DFT results

compound & case & method & remark & average bond length of 2-fold coordinated O at the negative polar surface [Å] & average partial charge (Bader) of O with cation coordination number 2 at the negative polar surface [e] & average bond length of 4-fold coordinated O at the negative polar surface [Å] & average partial charge (Bader) of O with cation coordination number 4 at the negative polar surface [e] \\
\hline
unsupported 2-cation-layer (001) slab cleaved from ferroelectric o-Hf0.5Zr0.5O2 (Pca21) & polar axis c, Hf and Zr in alternate planes, in-plane lattice relaxed, with areas as cut, bare, faces named by its polarization as cut & r2SCAN+rVV10 & not checked against measurements; the film left that phase as it relaxed, and what it became depends on the search & 1.95 & -1.22 & 2.22 & -1.38 \\